Task: estimate the r2SCAN+D4 result for Ga3AlPSb3 [R3m] (remark: doubtful: it includes the strain energy of another functional's geometry).
Answer: formation energy from the elements -0.24 eV atom⁻¹

Q: What does rev-vdW-DF2 give for C2H2Cl4 [P21/c] (remark: doubtful: it includes the strain energy of another functional's geometry)?
A: The formation energy from the elements is -0.30 eV atom⁻¹.

Q: What does MS-B86bl give for HfTi3MoTe10 [P3m1] (remark: doubtful: it includes the strain energy of another functional's geometry)?
A: The formation energy from the elements is -0.59 eV atom⁻¹.

Task: estimate the r²SCAN result for Mo3Au5 [Cmmm].
Answer: formation energy from the elements 0.34 eV atom⁻¹

Q: What does MACE-MPA-0 (machine-learned potential) give for CdCN2 [R-3m]?
A: The formation energy from the elements is -0.01 eV atom⁻¹.

Q: What does GGA-PBEsol give for Y3Li4Ge4 [Immm]?
A: The formation energy from the elements is -0.70 eV atom⁻¹.

Q: What does r2SCAN+rVV10 give for CH3SiNO [Pnma]?
A: The formation energy from the elements is -0.36 eV atom⁻¹.

Task: estimate the GGA-PBEsol result for Y4PdNi2Zn [R-3m].
Answer: formation energy from the elements -0.47 eV atom⁻¹

Task: estimate the r²SCAN result for TeSe3O8 [C2].
Answer: formation energy from the elements -0.81 eV atom⁻¹

Q: What does MACE-MPA-0 (machine-learned potential) give for MgLuCu2 [P4/mmm]?
A: The formation energy from the elements is -0.19 eV atom⁻¹.

Q: What does r2SCAN+rVV10 give for Sn5PbSe8 [C2/m]?
A: The formation energy from the elements is -0.43 eV atom⁻¹.

Q: What does DFT-LDA give for ordered GaTe0.625Se0.375 [Pm] (Pm order with 47% unlike pairs) (remark: doubtful: it includes the strain energy of another functional's geometry)?
A: The formation energy from the elements is -0.38 eV atom⁻¹.

Task: estimate the HSE result for BaMn2PBi [I4mm] (remark: not the ground state; doubtful: it includes the strain energy of another functional's geometry).
Answer: formation energy from the elements -0.28 eV atom⁻¹

Task: estimate the r2SCAN+rVV10 result for Na2PbBr4 [C2/m] (remark: doubtful: it includes the strain energy of another functional's geometry).
Answer: formation energy from the elements -1.57 eV atom⁻¹

Task: estimate the GGA-PBEsol result for Ba2Ag2ZnO2Se2 [I4/mmm].
Answer: formation energy from the elements -1.44 eV atom⁻¹

Task: estimate the PET-MAD-S 1.6 (machine-learned potential) result for CuGe2SSe2 [P3m1].
Answer: formation energy from the elements -0.15 eV atom⁻¹